DFT results

## CuHg2AlS4 (space group I-4, no. 82)
DFT (r2SCAN) results
remark: the crystal is unstable
ΔE_rxn for S(s) loss: 0.42 eV per S atom